Computed values

crystal & symmetry & method & result \\
\hline
Mg2MnF6 & P-31m & r²SCAN+U & theoretical minimum vertical gap between the valence and conduction bands 5.05 eV \\
AlW$_2$Si$_3$ & P4mm, tetragonal & the Boltzmann equation for a metal (on r²SCAN's electron-phonon coupling, with PBEsol's spin-orbit correction) & electron λ$_{mfp}$ (300 K, r2SCAN, any SOC correction applied) 8.2 nm; phonon-limited electrical resistivity at 300 K 23.86 uOhm cm; line resistivity at 8 nm linewidth and 300 K (square cross-section, r2SCAN with any spin-orbit coupling correction) 37.5 uOhm cm; Drude momentum relaxation time of electrons at 300 K in r2SCAN, with any spin-orbit coupling correction included 15.9 fs; resistivity anisotropy ρ$_{max}$/ρ$_{min}$ (r2SCAN, with any spin-orbit correction) 2.62; phonon-limited resistivity at 300 K along the most conductive direction (r2SCAN, with any spin-orbit correction) 18.94 uOhm cm \\
CuPN$_2$ & I-42d, tetragonal & a model fitted to full electron-phonon transport (PBEsol, on bands fitted to HSE06's, with spin-orbit coupling) & maximum n-type power factor (direction-averaged, from a model fitted to full matrix elements) 18 μW/(cm K²) \\
Au$_4$ThLi$_2$ & I4/mmm, tetragonal & DFT (r2SCAN) & magnetic moment 0.0 μ_B/atom \\